First-principles data

DFT-HSE06 predicts that TaCo6Si6 (10-11) in P6/mmm, No. 191 (10.9 Å thin film) has a density of states within about 0.2 eV of the Fermi level of 0.318 states/eV per atom. DFT-PBEsol gives a film, in (010) orientation, of Ti4Fe2As3 (film thickness ca. 11 Å, Miller–Bravais indices {10-10} in the hexagonal parent, Hf substitution at the outermost Ti positions) a density of states within about 0.2 eV of the Fermi level of 0.862 states/eV per atom, a spin polarisation near the Fermi level of -23.37 % and a largest spin moment on one atom of 2.110 μB. DFT (LDA) predicts that IrGe in Pnma, No. 62 has a density of states within about 0.2 eV of the Fermi level of 0.552 states/eV per atom. DFT-PBEsol predicts that ThAu2In (110) in Fm-3m, No. 225 (5.0 Å thin film) (remark: doubtful) has a density of states within about 0.2 eV of the Fermi level of 0.781 states/eV per atom. DFT-HSE06 predicts that B1 plutonium monotelluride (110) (6.5 Å thin film) has a density of states within about 0.2 eV of the Fermi level of 0.383 states/eV per atom, a spin polarisation near the Fermi level of 92.23 % and a largest spin moment on one atom of 5.534 μB. WC gives La2Cu2Ga in P4/mbm, No. 127 a density of states within about 0.2 eV of the Fermi level of 0.736 states/eV per atom. DFT-HSE06 gives the (001) surface of Y2PdGe in P21/m (14.5 Å film) a density of states within about 0.2 eV of the Fermi level of 0.201 states/eV per atom. r²SCAN+SOC gives BaSr2Zn4 (100) in Immm, No. 71 (8.8 Å thin film) a density of states within about 0.2 eV of the Fermi level of 0.816 states/eV per atom. DFT-r2SCAN predicts that Mg2Zn2Al in P4/mbm, No. 127 has a density of states within about 0.2 eV of the Fermi level of 0.354 states/eV per atom. DFT-HSE06 predicts that the (100) surface of Nb2WMo6 in C2/m (6.1 Å film) has a density of states within about 0.2 eV of the Fermi level of 0.638 states/eV per atom. DFT-PBEsol predicts that BaAuZnIn (11-20) in R3m, No. 160 (6.8 Å thin film) (remark: doubtful) has a density of states within about 0.2 eV of the Fermi level of 0.733 states/eV per atom. r²SCAN+D3(BJ) gives LaPt3Sb (100) in I4mm, No. 107 (10.4 Å thin film) a density of states within about 0.2 eV of the Fermi level of 0.488 states/eV per atom. DFT (LDA) gives Au2Sn3 (10-11) in R-3c, No. 167 (8.8 Å thin film) a density of states within about 0.2 eV of the Fermi level of 0.395 states/eV per atom. DFT-HSE06 predicts that Hf5In2 (100) in C2/m, No. 12 (6.3 Å thin film) has a density of states within about 0.2 eV of the Fermi level of 0.659 states/eV per atom. DFT-PBEsol gives CsBiN in C2/m a density of states within about 0.2 eV of the Fermi level of 0.541 states/eV per atom. DFT-HSE06 gives the (110) surface of WCo3Al2 in P4/mmm (7.7 Å film) a density of states within about 0.2 eV of the Fermi level of 0.388 states/eV per atom. DFT (LDA) gives TiMo3 (010) in P2_1/m, No. 11 (4.4 Å thin film) a density of states within about 0.2 eV of the Fermi level of 1.469 states/eV per atom. DFT-r2SCAN predicts that CaAg2ZnF8 (010) in C2/m, No. 12 (10.3 Å thin film) has a density of states within about 0.2 eV of the Fermi level of 0.486 states/eV per atom. BEEF-vdW gives MgY3N (10-10) in R-3c, No. 167 (7.9 Å thin film) a density of states within about 0.2 eV of the Fermi level of 0.945 states/eV per atom. r²SCAN+rVV10 gives an ultrathin sheet of CoTeS in P3m1, No. 156 (2-layer) a density of states within about 0.2 eV of the Fermi level of 0.466 states/eV per atom. DFT-r2SCAN predicts that Ni7In3 (010) in C2/m, No. 12 (3.8 Å thin film) (remark: doubtful: the average over energy may be far from the value at the Fermi level itself, and can even change the other way) has a density of states within about 0.2 eV of the Fermi level of 1.196 states/eV per atom. DFT-r2SCAN gives Ru2CuAl3 in Cmmm, No. 65 a density of states within about 0.2 eV of the Fermi level of 0.299 states/eV per atom. WC predicts that Au5Cu in P-62m, No. 189 has a density of states within about 0.2 eV of the Fermi level of 0.310 states/eV per atom. DFT-PBEsol predicts that TiVSn in I4/mmm, No. 139 has a density of states within about 0.2 eV of the Fermi level of 0.662 states/eV per atom, a shear modulus (Hill average) of 34.67 GPa, a Young's modulus (Hill average) of 95.61 GPa, an elastic constant C11 of 145.6 GPa, an elastic constant C12 of 134.9 GPa and an elastic constant C13 of 99.20 GPa. DFT (LDA) gives Rh3Ni (110) in Pmmm, No. 47 (8.6 Å thin film) a density of states within about 0.2 eV of the Fermi level of 1.792 states/eV per atom. r²SCAN-L gives VCrMnSi in F-43m, No. 216 (remark: doubtful) a density of states within about 0.2 eV of the Fermi level of 0.639 states/eV per atom, a mean Fermi velocity of 2.235 10⁵ m/s, a spin polarisation near the Fermi level of -97.12 % and a largest spin moment on one atom of 1.534 μB. WC gives B2 RhGa in Pm-3m, No. 221 a density of states within about 0.2 eV of the Fermi level of 0.416 states/eV per atom and a mean Fermi velocity of 4.532 10⁵ m/s. DFT-r2SCAN gives HfCoGe2 in P4/nmm, No. 129 a density of states within about 0.2 eV of the Fermi level of 0.429 states/eV per atom. WC predicts that TaNbWRu (110) in F-43m, No. 216 (6.7 Å thin film) (remark: doubtful) has a density of states within about 0.2 eV of the Fermi level of 1.034 states/eV per atom. DFT (LDA) predicts that NiAgCu2 (100) in I4/mmm, No. 139 (5.6 Å thin film) (remark: doubtful) has a density of states within about 0.2 eV of the Fermi level of 0.571 states/eV per atom. r²SCAN+SOC gives Ta2WGe6 in C222, No. 21 a density of states within about 0.2 eV of the Fermi level of 0.266 states/eV per atom. DFT-HSE06 gives Mg4Pt2PdAu (10-10) in R-3m, No. 166 (6.5 Å thin film) a density of states within about 0.2 eV of the Fermi level of 0.265 states/eV per atom.